r2SCAN predicts that Ta5GaAlSn [Fmmm] has an imaginary part of the interband dielectric function at 0.5 eV of 68, an imaginary part of the interband dielectric function at 0.75 eV of 35, an imaginary part of the interband dielectric function at 1 eV of 28, an imaginary part of the interband dielectric function at 1.25 eV of 28, an imaginary part of the interband dielectric function at 1.5 eV of 25 and an imaginary part of the interband dielectric function at 2 eV of 22. r2SCAN predicts that Ta4FeRu3 [I4/mmm] has an imaginary part of the interband dielectric function at 3 eV of 24 and an imaginary part of the interband dielectric function at 5 eV of 15.